Task: estimate the HSE06 result for rhombohedral ScNi3PtAu [R3m].
Answer: density of states within about 0.4 eV of the Fermi energy 0.495 states/eV per atom

Task: estimate the HSE06 result for monoclinic Cs2SrZn2S4 [C2/m].
Answer: theoretical VBM–CBM gap 3.4 eV

Q: What does PBEsol give for rhombohedral MgFe6Ge4 [R-3m]?
A: The isotropic aggregate VS is 2.828 km/s and the Debye temperature from elastic wave velocities is 405.0 K.

Task: estimate the r2SCAN result for the (001) surface of La3NPBi [P21/m] (9.3 Å film).
Answer: theoretical VBM–CBM gap 0.1 eV

Task: estimate the HSE06 result for tetragonal CaRhNiSi2 [I-4m2].
Answer: density of states within about 0.2 eV of the Fermi energy 0.430 states/eV per atom

Task: estimate the r2SCAN+D3(BJ)-ATM result for the (001) surface of MgZnS2 [Pnma] (6.9 Å film).
Answer: theoretical lowest direct bandgap 3.456 eV

Task: estimate the HISS result for cubic MgCu4Bi [F-43m].
Answer: νH 0.334

Q: What does HSE06 give for an As_{Sn} center (site 3 of 4) in monoclinic NiAuSn6 [C2/m] (on 1 of 24 sublattice sites) (remark: doubtful: it includes the strain energy of another functional's geometry)?
A: The ΔE_sub is -0.1 eV.

Task: estimate the HSE06 result for tetragonal MnFe2PtNi12 [I4/mmm].
Answer: maximum local spin moment 4.004 μ_B

Task: estimate the MS-B86bl result for orthorhombic TaW3Mo8 [Immm] (remark: doubtful: it includes the strain energy of another functional's geometry).
Answer: enthalpy of formation -0.1 eV/atom

Task: estimate the PBEsol result for orthorhombic Ti3Pb [Cmcm].
Answer: density of states within about 0.4 eV of the Fermi energy 1.232 states/eV per atom

Q: What does PBEsol give for trigonal RbLiPdF6 [P312]?
A: The enthalpy of formation is -2.1 eV/atom.

Task: estimate the HISS+SOC result for the (010) facet of orthorhombic SrMg2O3 [Immm] (6.2-Å-thick slab).
Answer: electron affinity χ 1.3 eV

Task: estimate the mBEEF result for the (010) facet of orthorhombic manganese tetraboride [Pnnm] (13.3-Å-thick slab).
Answer: density of states within about 0.2 eV of the Fermi energy 0.134 states/eV per atom, spin polarisation of the electronic states near the Fermi level -10.54 % and maximum local spin moment 1.813 μ_B

Q: What does r2SCAN+D3(BJ) give for CuTiO3 [P-1]?
A: The maximum local spin moment is 0.662 μ_B.

Task: estimate the LDA result for O substituting for C in Ti2C [I41/amd] (1 in 8).
Answer: density of states within about 0.4 eV of the Fermi energy 0.636 states/eV per atom

Task: estimate the r2SCAN result for a neutral Al_{Ti} center (next to 1 Ag, 5 Al, 6 Cu and 4 Ti) in orthorhombic Ti4AgCu3Al4 [Amm2] (36-site supercell).
Answer: density of states within about 0.4 eV of the Fermi energy 0.543 states/eV per atom, spin polarisation of the electronic states near the Fermi level 0.26 % and maximum local spin moment 1.184 μ_B

Task: estimate the SevenNet-0 (machine-learned potential) result for rhombohedral BaSb2Ga2O7 [R32].
Answer: enthalpy of formation -1.9 eV/atom

Task: estimate the GFN1-xTB (tight binding) result for a Ge_{Nb} center in 1T-niobium disulphide (on 1 of 9 sublattice sites) (remark: doubtful: it relaxed to a cell whose proportions differ from the given one's by over 8%).
Answer: density of states within about 0.4 eV of the Fermi energy 0.845 states/eV per atom

Q: What does HISS give for the (110) facet of cubic NbMnIrAl [F-43m] (4.3-Å-thick slab) (remark: doubtful: it includes the strain energy of another functional's geometry)?
A: The surface energy is 1.7 J/m².

Q: What does r2SCAN give for a neutral In_{As} center (site 1 of 3) in trigonal In8P4As3Sb [P3m1] (48-atom supercell, elemental reference states) (remark: doubtful)?
A: The defect formation enthalpy ΔHf is 2.3 eV.

Q: What does PBEsol give for a Ta_{Hf} center in trigonal CrHfAs2 [P-3m1] (on 1 of 8 sublattice sites)?
A: The ΔE_sub is 1.1 eV.

Q: What does rVV10 give for monoclinic NbTi2Te5Se [Cm]?
A: The density of states within about 0.4 eV of the Fermi energy is 0.610 states/eV per atom and the enthalpy of mixing ΔH_mix from the C2/m end members NbTi2Te6 and NbTi2Se6 is 0.072 meV/atom.

Task: estimate the rVV10 result for an ultrathin sheet of rhombohedral Li2TeI6 [R-3] (thickness of 2 layers).
Answer: theoretical lowest direct bandgap 1.851 eV